Simulation summary

- CN/Pt(111), 1.29 nm² cell: optB88-vdW//rev-vdW-DF2 Ē_f per adsorbate (θ = 10.9 nm⁻², zero of energy: CH4(g), NH3(g), H2(g)) 3.18 eV, Ē_f per adsorbate (θ = 14.8 nm⁻², zero of energy: CH4(g), NH3(g), H2(g)) 3.59 eV
- acac-covered NiAl(110) with Al/Ni termination, 0.94 nm² cell, acac: acetylacetonate: rev-vdW-DF2 (remark: not checked against measurements; the surface itself rearranges; at best metastable in rev-vdW-DF2; may be far too high, as forms that rebuild the surface were set aside) Ē_f per adsorbate (θ = 5.3 nm⁻², zero of energy: CH4(g), H2O(g), H2(g)) 5.26 eV
- SiH on Si-terminated t-MoSi2(112), 1.24 nm² cell: RPBE//rev-vdW-DF2 (remark: not checked against measurements; may be far too high, as forms that rebuild the surface were set aside) mean reaction energy per adsorbate for forming the adlayer from SiH4(g) and H2(g), at 4.8 nm⁻² -0.03 eV
- an adlayer of MeCp on Rh(111), 1.57 nm² cell: r2SCAN+rVV10//rev-vdW-DF2 (remark: not checked against measurements; the slab's lower magnetic state isn't used) mean reaction energy per adsorbate for forming the adlayer from CH4(g) and H2(g), at 0.6 nm⁻² 4.46 eV, mean reaction energy per adsorbate for forming the adlayer from CH4(g) and H2(g), at 1.3 nm⁻² 4.53 eV, mean reaction energy per adsorbate for forming the adlayer from CH4(g) and H2(g), at 1.9 nm⁻² 4.60 eV, mean reaction energy per adsorbate for forming the adlayer from CH4(g) and H2(g), at 2.5 nm⁻² 4.67 eV, mean reaction energy per adsorbate for forming the adlayer from CH4(g) and H2(g), at 3.2 nm⁻² 5.35 eV